First-principles data

Formula & Symmetry & System & Functional & Remark & D(E) averaged from about 0.2 eV below to about 0.2 eV above EF [states/eV per atom] \\
\hline
SrIrIn2Ga2 (001) & Pmma, No. 51 & 7.3 Å film & r²SCAN & doubtful & 0.837 \\